At the LDA level, the (11-20) facet of ZnCd4S5 in R3m (4.0 Å thick film) (remark: doubtful: it includes the strain energy of another functional's geometry) shows a surface energy σ of 0.48 J/m2.
At the HISS level, the (010) facet of Ag2Te2Se in C2/m (8.2 Å thick film) shows a DOS near E_F (about ±0.2 eV) of 0.297 states/eV per atom.
According to r2SCAN+D3(BJ), a sheet of Pt2Se3Te in Pm (3 layers) has a mean nearest-neighbor separation of 2.538 Å, a thickness excluding van der Waals radii of 13.62 Å and a mean spacing of neighbouring layers of 5.350 Å.
According to PET-OMAD-S (machine-learned potential), Al4Ru5Nb in P4/mmm has a G_H of 107.6 GPa, a VRH Young's modulus of 275.7 GPa, a stiffness matrix element C11 of 342.2 GPa, a stiffness matrix element C12 of 148.7 GPa, a stiffness matrix element C13 of 140.6 GPa and a stiffness matrix element C33 of 344.2 GPa.
At the SevenNet-0 (machine-learned potential) level, Na4SiCN4 in C2/m (remark: doubtful) shows a G_H of 21.67 GPa, a VRH Young's modulus of 55.38 GPa, a maximum zone-centre vibrational frequency of the computational cell of 1991 cm-1, a ΔE_mix vs. C2/m Na2CN2 and C2/m Na2SiN2 of 16.30 meV atom⁻¹, a Poisson's ratio (Voigt–Reuss–Hill average) of 0.278 and a polycrystalline longitudinal sound velocity of 5.802 km/s.
At the r2SCAN+rVV10 level, IrMnO4 in I41md shows a maximum site-projected spin moment of 2.545 μ_B.
At the PBEsol level, a (010) film of Ag3O4 (about 9 Å thick, with N for the outermost O) shows a DOS near E_F (about ±0.2 eV) of 0.406 states/eV per atom.
At the PBEsol level, the (10-10) facet of AlIrTh in P-62m (6.2 Å thick film) shows a DOS near E_F (about ±0.2 eV) of 0.712 states/eV per atom.
At the HSE06 level, the point defect Si_Sb (next to 3 Al and 1 Ga) in AlGa6As5Sb2 in P1 (substitution level 1/6) (remark: doubtful: it includes the strain energy of another functional's geometry) shows a substitutional energy of 0.95 eV.
According to r2SCAN, Sn4Ni3Pt2 in P3m1 has an E_form of -0.35 eV atom⁻¹.
At the vdW-DF-C09 level, Al2AuAgO4 in P-6m2 (remark: doubtful: it includes the strain energy of another functional's geometry) shows an E_form of -2.09 eV atom⁻¹.
At the PET-MAD-S 1.6 (machine-learned potential) level, the (010) surface of ZrTiTe3 in P21/m (7.6 Å film) shows a surface energy σ of 0.63 J/m2.